Simulation summary

r²SCAN gives BaCd11 intermetallic in I4_1/amd a unit-cell edge length a of 12.050 Å and a c of 7.772 Å. In experiments on BaCd11 (I41/amd), a = 12.02, c = 7.74 Å (BaCd11 type, X-ray diffraction).